According to MACE-MPA-0 (machine-learned potential), the (010) surface plane of TiVCo2Si2 in P21/m (5.4 Å thick film) has a surface energy of 2.59 J/m2.
At the PET-OMat-S (machine-learned potential) level, the (11-20) surface plane of CuPt-type In0.5Ga0.5As (6.2 Å thick film) shows a surface energy of 0.49 J/m2.
According to GGA-PBE, the (0001) surface plane of CoCu2 in P-3m1 (12.7 Å thick film) has a surface energy of 1.39 J/m2.
According to r²SCAN, the (100) surface of Ru5Rh in C2/m (6.5 Å film) (remark: doubtful: it includes the strain energy of another functional's geometry) has a surface energy of 2.61 J/m2.
At the SevenNet-l3i5 (machine-learned potential) level, the (11-20) surface plane of ordered Ta0.25Nb0.75N in P-6m2 (6.0 Å thick film) shows a surface energy of 1.80 J/m2.
At the PET-MAD-S 1.6 (machine-learned potential) level, the (010) surface plane of PtNiGe2 in P21/m (7.2 Å thick film) shows a surface energy of 1.41 J/m2.
According to WC, the (11-20) surface plane of CuPt-ordered GaP0.5As0.5 (3.9 Å thick film) has a surface energy of 0.61 J/m2.
At the GGA-PBEsol level, the (100) surface plane of ordered LaGa0.5Al0.5O3 in I4/m (5.4 Å thick film) shows a surface energy of 1.11 J/m2.
At the GGA-PBE level, the (100) surface plane of Co2NiSi6 in Immm (7.5 Å thick film) (remark: doubtful: it includes the strain energy of another functional's geometry) shows a surface energy of 1.59 J/m2.
According to GGA-PBEsol, the (010) surface plane of Li3Al2GaO6 in C2/m (12.8 Å thick film) has a surface energy of 2.08 J/m2.
According to GGA-PBE, the (11-20) surface plane of CoCuSi4 in R-3m (7.7 Å thick film) (remark: doubtful: it includes the strain energy of another functional's geometry) has a surface energy of 1.04 J/m2.
At the GGA-PBE level, the (001) surface plane of orthorhombic sodium fluoborate (13.8 Å thick film) shows a surface energy of 0.13 J/m2.
According to GGA-PBE, the (11-20) surface plane of MoSiC2 in P3m1 (7.8 Å thick film) has a surface energy of 1.90 J/m2.
At the vdW-DF level, the (010) surface plane of CdAl2SnSb4 in Cm (11.2 Å thick film) (remark: doubtful: it includes the strain energy of another functional's geometry) shows a surface energy of 0.45 J/m2.
At the SevenNet-0 (machine-learned potential) level, the (11-20) surface of PdNiSi4 in R-3m (3.9 Å film) shows a surface energy of 0.77 J/m2.
According to MEAM (force field), the (001) surface plane of fcc elemental iron in Fm-3m (14.0 Å thick film) (remark: not the ground state) has a surface energy of 2.35 J/m2. In the lab, Fe (γ, Fm-3m) shows a mean surface energy of 2.15 J/m² (high temperature, near melting point).
According to GGA-PBE, the (11-20) surface plane of ordered In0.5Al0.5As0.5Sb0.5 in R3m (8.7 Å thick film) has a surface energy of 0.35 J/m2.
According to MACE-MPA-0 (machine-learned potential), the (100) surface plane of TaNbO5 in Pmn21 (5.7 Å thick film) has a surface energy of 0.57 J/m2.
At the GGA-PBE level, the (001) surface plane of rutile titanium(IV) oxide (5.9 Å thick film) (remark: doubtful: it includes the strain energy of another functional's geometry) shows a surface energy of 0.85 J/m2. Measurements on TiO2 (rutile, P42/mnm) find a mean surface energy of 2.2 J/m² (surface enthalpy).
According to r²SCAN, the (0001) surface plane of beta-trisilicon tetranitride (7.3 Å thick film) (remark: doubtful: it includes the strain energy of another functional's geometry) has a surface energy of 3.04 J/m2. Measurements on Si3N4 (phase not stated) find a mean surface energy of 1.8 J/m² (powder, clean, not oxidised).
At the PET-OMAD-S (machine-learned potential) level, the (10-10) surface plane of wurtzite zinc monoselenide in P63mc (14.0 Å thick film) shows a surface energy of 0.35 J/m2. Measurements on ZnSe (F-43m) find a surface energy of 0.6 J/m² ((110) face, fracture energy, fracture experiments).
According to GGA-PBEsol, the (100) surface of WPtNi in Imm2 (5.4 Å film) has a surface energy of 2.77 J/m2.
At the PET-MAD-S 1.6 (machine-learned potential) level, the (110) surface plane of zinc blende aluminium arsenide in F-43m (10.1 Å thick film) shows a surface energy of 0.85 J/m2.
According to r²SCAN+rVV10, the (110) surface plane of fcc platinum (4.2 Å thick film) (remark: doubtful: it includes the strain energy of another functional's geometry) has a surface energy of 2.60 J/m2. In experiments on Pt (Fm-3m), the mean surface energy is 2.28 J/m² (at the melting point).